Compound & Case & Functional & Remark & Result \\
\hline
MoF$_{6}$ adsorbed on the clean Mo(110) surface & coverage 0.89 × 10¹⁴ cm⁻², molecular state & r2SCAN+rVV10 & at best metastable, as a reacted form is lower in r2SCAN+rVV10 & shortest bond from adsorbate F to surface Mo 2.03 Å; largest change in Mo-F bond length on adsorption 0.310 Å \\
F adatom on clean β-Mo$_{2}$N(001) & surface concentration 0.69E14 cm-2 & vdW-DF2 & the surface is metastable, as it has a lower form; a bond of the surface opens & shortest bond from adsorbate F to surface Mo 1.96 Å \\